Calculated properties

[DFT (PBEsol)] AuRuTi4 (space group P4/mmm), +3.6% uniaxial strain along [001] (remark: doubtful): energy relative to the unstrained structure = 6.637 meV atom⁻¹
[vdW-DF2] Al4In2AsPSb4 (space group Cm), +2.25% shear strain between [001] and [010] (remark: doubtful: the k-mesh, or the interpolation on it, may be too coarse): energy relative to the unstrained structure = 0.893 meV atom⁻¹, tangential stress = 0.464 GPa